{"formula": "Sn2SeSTe2", "sg": "Pm", "xc": "MACE-MPA-0 (machine-learned potential)", "remark": "doubtful: it includes the strain energy of another functional's geometry", "energy relative to the composition-weighted average of SnSTe and SnSeTe in their P21/m forms [meV/atom]": 4.901}